Calculated properties

Crystal	Symmetry	Functional	Result
Sr3AlSn2	Pnma	r²SCAN	minimum aluminum–tin bond distance d$_{min}$ 2.76 angstrom; minimum strontium–aluminum bond distance d$_{min}$ 3.27 angstrom; minimum strontium–tin bond distance d$_{min}$ 3.39 angstrom
nickel monoboride (NiB)	P2$_1$2$_1$2$_1$	r²SCAN	first-neighbor distance r(B–B) 1.79 angstrom; minimum nickel–boron bond distance d$_{min}$ 2.07 angstrom
K$_2$LiPaO$_4$	P2/m	r²SCAN	minimum protactinium–oxygen bond distance d$_{min}$ 2.04 angstrom; minimum lithium–oxygen bond distance d$_{min}$ 2.13 angstrom; minimum potassium–oxygen bond distance d$_{min}$ 2.67 angstrom
YZrCu4	P4/mmm	r²SCAN	first-neighbor distance r(Cu–Cu) 2.65 angstrom; minimum zirconium–copper bond distance d$_{min}$ 2.66 angstrom; minimum yttrium–copper bond distance d$_{min}$ 2.86 angstrom